Computed values

crystal  symmetry  system  theory  remark  average DOS within approximately ±0.2 eV of the Fermi level [states/eV per atom]
PdMoHf4  No. 123  (110) face, 9.4-Å-thick slab  r2SCAN meta-GGA  -  1.108
InAgPtSc  -  (110) film, ≈12-Å-thick layer  r2SCAN meta-GGA  doubtful  0.464
Au8Sb  -  (110) film, thickness ~13 Å, Cu replacing the outermost Au atoms  HISS  -  0.264
RhAg2Cl6  No. 148  sheet, 1 layer thick  r2SCAN+D3(BJ)-ATM+SOC  -  1.306